Computed values

1. adsorbate-free Ru(0001), C atom (bonded to H, 2 C and Ru, and to Ru of the surface; one of 2 alike) of intact adsorbed Ru(EtCp)2, surface coverage 0.99 nm⁻²: RPBE ΔSCF on r2SCAN+rVV10 geometries (remark: not checked against measurements; at best metastable, as a reacted form is lower) C 1s BE shift from Ru(EtCp)2 vapor (reference atom: C bonded to H, 2 C and Ru, with heavy neighbors at 1.43, 1.43 and 2.18 Å), with the work function of the surface before adsorption added 0.07 eV
2. p(2×2) asymmetric-dimer reconstruction of clean Si(100), C atom (bonded to 3 H and C) of intact adsorbed EtCOOH, surface coverage 0.85 nm⁻²: HSE06 ΔSCF on r2SCAN+rVV10 geometries (remark: not checked against measurements) core-level C 1s binding-energy shift (relative to C bonded to 3 H and C in gaseous EtCOOH) -1.37 eV
3. adsorbate-free Rh(111), C atom (in C4MoO4; bonded to O and Mo, and to Rh of the surface) of reacted Mo(CO)6 (split into C4MoO4 (on Rh) and 2 × CO (on Rh)), surface coverage 1.01 nm⁻²: r2SCAN ΔSCF on r2SCAN+rVV10 geometries (remark: not checked against measurements; other products may be lower) C 1s core-level shift (work function of the adsorbate-free surface added) with respect to C bound to O and Mo in gaseous molybdenum hexacarbonyl -3.16 eV, initial-state part of the C 1s shift (relative to C bonded to O and Mo in gaseous hexacarbonylmolybdenum, after adding the adsorbate-free surface's work function) -0.39 eV, final-state (screening) part of the C 1s shift (relative to C bonded to O and Mo in gaseous hexacarbonylmolybdenum, after adding the adsorbate-free surface's work function) -2.77 eV
4. hydroxylated (0001) surface of α-Al2O3 with a bridging OH density of 15.3 nm⁻², C atom (in C3H9Si; bonded to 3 H and Si; one of 3 alike) of the adsorbed product of the step O-H* + SiMe3Cl → O-SiMe3* + HCl, surface coverage 0.73 nm⁻²: r2SCAN ΔSCF on r2SCAN+rVV10 geometries (remark: not checked against measurements; the product may have lower forms) C 1s binding energy shift relative to C bonded to 3 H and one Si in gas-phase SiMe3Cl -1.78 eV, initial-state part of the C 1s shift (relative to C bonded to 3 H and Si in gaseous SiMe3Cl) -0.85 eV, final-state (screening) part of the C 1s shift (relative to C bonded to 3 H and Si in gaseous SiMe3Cl) -0.93 eV
5. NiSi(010) (clean surface, Pnma indexing, b = shortest axis), C atom (in C2H5Zn; bonded to 2 H, C and Zn, and to Ni of the surface) of reacted ZnEt2 (split into C2H5Zn (on Ni and Si) and C2H5 (on Si)), surface coverage 0.44 nm⁻²: RPBE ΔSCF on r2SCAN+rVV10 geometries (remark: not checked against measurements; the thin slab distorts; the surface is metastable, as it has a lower form; other products may be lower) core-level C 1s binding-energy shift (relative to C bonded to 2 H, C and Zn in gaseous ZnEt2, after adding the adsorbate-free surface's work function) -1.42 eV
6. bare NiAl (110) substrate, C atom (bonded to O and 2 C, and to Ni of the surface; one of 2 alike) of intact adsorbed hexafluoroacetylacetone (enol), surface coverage 1.08 nm⁻²: r2SCAN ΔSCF on r2SCAN+rVV10 geometries (remark: not checked against measurements) core-level C 1s binding-energy shift (relative to C bonded to O and 2 C in gaseous Hhfac, 1.31, 1.36 and 1.52 Å from its heavy neighbours, after adding the adsorbate-free surface's work function) -3.64 eV, initial-state part of the C 1s shift (relative to C bonded to O and 2 C in gaseous Hhfac, 1.31, 1.36 and 1.52 Å from its heavy neighbours, after adding the adsorbate-free surface's work function) -0.77 eV, final-state (screening) part of the C 1s shift (relative to C bonded to O and 2 C in gaseous Hhfac, 1.31, 1.36 and 1.52 Å from its heavy neighbours, after adding the adsorbate-free surface's work function) -2.87 eV
7. bare monoclinic ZrO2(-111), C atom (bonded to H, N and C; one of 2 alike) of intact adsorbed pyridine, coverage 0.75 per nm²: PBEsol ΔSCF on r2SCAN+rVV10 geometries (remark: not checked against measurements) core-level C 1s binding-energy shift (relative to C bonded to H, N and C in gaseous pyridine) -0.09 eV
8. amorphous SiO2 with 4.1 Si-CH3 groups/nm², C atom (in a molecule with no bond to the surface; bonded to H and 2 C; one of 5 alike) of intact adsorbed aniline, surface coverage 0.69 nm⁻²: PBEsol ΔSCF on r2SCAN+rVV10 geometries (remark: not checked against measurements; one small patch, and a learned potential made the glass) core-level C 1s binding-energy shift (relative to C bonded to H and 2 C in gaseous aniline, 1.39 and 1.40 Å from its heavy neighbours) -1.21 eV
9. nitrided SiO2 on the polar faces of 4H-SiC, C atom (bonded to 4 Si at 1.74 to 1.85 Å; 2.2 Å from the defect's centre; 1.8 Å into the 4H-SiC from the interface at the Si face (0001) of 4H-SiC) at a C dangling bond (backed by three Si, a C adatom over a second-layer C) (charge 0; spin moment 1 μB; 0.4 Å into the amorphous SiO2 from the interface at the Si face (0001) of 4H-SiC) in a stack: PBEsol ΔSCF on HSE06 geometries (remark: atoms' shifts narrowly missed their lab check; one small model of the interface; the mean of any spin-split line) C 1s binding energy shift with respect to the average in the interior of defect-free 4H-SiC -0.93 eV
10. hydroxylated monoclinic HfO2(-111), with 2.3 terminal OH and 2.3 bridging OH per nm², C atom (bonded to H, N and 2 C; one of 2 alike) of intact adsorbed SiH3(NiPr2), coverage 0.76 per nm²: HSE06 ΔSCF on r2SCAN+rVV10 geometries (remark: not checked against measurements) core-level C 1s binding-energy shift (relative to C bonded to H, N and 2 C in gaseous SiH3(NiPr2)) -0.83 eV
11. (0001) surface of β-Si3N4 with NH2 and NH coverages of 6.0 and 6.0 nm⁻², C atom (in C3H7Cl2Si; bonded to 2 H and 2 C) of the adsorbed product of the step N-H* + Si(nPr)Cl3 → N-Si(nPr)Cl2* + HCl, surface coverage 0.67 nm⁻²: r2SCAN ΔSCF on r2SCAN+rVV10 geometries (remark: not checked against measurements; the product may have lower forms) core-level C 1s binding-energy shift (relative to C bonded to 2 H and 2 C in gaseous Si(nPr)Cl3) -1.92 eV, initial-state part of the C 1s shift (relative to C bonded to 2 H and 2 C in gaseous Si(nPr)Cl3) -0.91 eV, final-state (screening) part of the C 1s shift (relative to C bonded to 2 H and 2 C in gaseous Si(nPr)Cl3) -1.01 eV
12. bare TiN(100), C atom (bonded to 3 H and C) of intact adsorbed EtI, coverage 0.86 per nm²: r2SCAN ΔSCF on r2SCAN+rVV10 geometries (remark: not checked against measurements) core-level C 1s binding-energy shift (relative to C bonded to 3 H and C in gaseous EtI, after adding the adsorbate-free surface's work function) -2.09 eV, initial-state part of the C 1s shift (relative to C bonded to 3 H and C in gaseous EtI, after adding the adsorbate-free surface's work function) 0.31 eV, final-state (screening) part of the C 1s shift (relative to C bonded to 3 H and C in gaseous EtI, after adding the adsorbate-free surface's work function) -2.40 eV